[rVV10] HfTi3VN5 [Cm]: density of states within about 0.4 eV of the Fermi level = 0.427 states/eV per atom
[r2SCAN meta-GGA] Mo2Ir3Rh3 [P-6m2], Pt substituting for Ir, 1 in 9: density of states within about 0.4 eV of the Fermi level = 0.745 states/eV per atom
[HSE12] Mo3N4Ti [P6_3/mmc, hexagonal], point defect C_N (next to 6 Mo), 12.5% C: density of states within about 0.4 eV of the Fermi level = 0.323 states/eV per atom
[HSEsol] W4MoGe5Si5 [Cm]: density of states within about 0.4 eV of the Fermi level = 0.098 states/eV per atom
[HSE03] C7Ta6W [C2/m, monoclinic]: density of states within about 0.4 eV of the Fermi level = 0.305 states/eV per atom
[r²SCAN+SOC] Al3Cu2Ir [P4/mmm, tetragonal], neutral point defect Al_Cu, 24-atom cell: density of states within about 0.4 eV of the Fermi level = 0.291 states/eV per atom
[DFT (PBEsol)] CoMnRhSi [F-43m, cubic]: density of states within about 0.4 eV of the Fermi level = 0.392 states/eV per atom, spin polarisation near the Fermi level = 36.14 %, largest spin moment on one atom = 3.295 μB
[r²SCAN+SOC] BaLaPd2Sb2 [P-3m1] (remark: doubtful): density of states within about 0.4 eV of the Fermi level = 0.407 states/eV per atom